DFT results

crystal & case & method & remark & result \\
\hline
amorphous InGaZnO4 of low density (5.24 g/cm³) & O atom (neighbours Ga at 1.85 Å (which has 4 O), Ga at 1.93 Å (5 O), Zn at 2.12 Å (4 O), In at 2.25 Å (6 O); 3.6 Å from the defect) at an O vacancy (charge 0; the missing O was bonded to 2 In and 1 Ga; nearest metals In at 1.7 Å, In at 1.8 Å, Ga at 2.2 Å, Ga at 2.9 Å and In at 3.4 Å), 1 eV broadening, energy scale calibrated to ZnO's measured peak & LAK with a full core hole on r²SCAN geometries & not checked against measurements; a learned potential made the glass & O K-edge absorption cross section at the 1st of 3 peaks 0.83 Mb; peak absorption cross section at the oxygen K edge (2nd peak out of 3) 1.10 Mb; σ$_{peak}$ (O K-edge XAS, peak 3 of 3) 0.77 Mb \\
non-crystalline Ga-Zn oxide of metal composition Ga:Zn = 2:1 & O atom (neighbours Ga at 1.86 Å (which has 4 O), Ga at 1.90 Å (4 O), Zn at 2.08 Å (4 O), Zn at 2.11 Å (4 O)), defect-free, quenched sample 2, 1 eV broadening, energy scale calibrated to ZnO's measured peak & LAK with a full core hole on r²SCAN geometries & not checked against measurements; a learned potential made the glass & O K-edge absorption cross section at the 1st of 3 peaks 1.43 Mb; peak absorption cross section at the oxygen K edge (2nd peak out of 3) 0.88 Mb; σ$_{peak}$ (O K-edge XAS, peak 3 of 3) 0.46 Mb \\
amorphous In-Zn oxide (In:Zn = 2:1) & O atom (neighbours Zn at 2.16 Å (which has 4 O), In at 2.26 Å (6 O), In at 2.32 Å (6 O), In at 2.32 Å (6 O)), defect-free, quenched sample 6, 1 eV broadening, energy scale calibrated to ZnO's measured peak & r²SCAN with a full core hole & not checked against measurements; a learned potential made the glass & O K-edge absorption cross section at the 1st of 3 peaks 1.05 Mb; peak absorption cross section at the oxygen K edge (2nd peak out of 3) 0.77 Mb; σ$_{peak}$ (O K-edge XAS, peak 3 of 3) 0.36 Mb \\
non-crystalline In-Ga oxide of metal composition In:Ga = 1:1 & O atom (neighbours Ga at 1.84 Å (which has 4 O), Ga at 1.87 Å (5 O), Ga at 2.01 Å (5 O)), defect-free, quenched sample 5, 1 eV broadening, energy scale calibrated to ZnO's measured peak & LAK with a full core hole on r²SCAN geometries & not checked against measurements; a learned potential made the glass & O K-edge absorption cross section at the 1st of 2 peaks 1.33 Mb; peak absorption cross section at the oxygen K edge (2nd peak out of 2) 0.56 Mb \\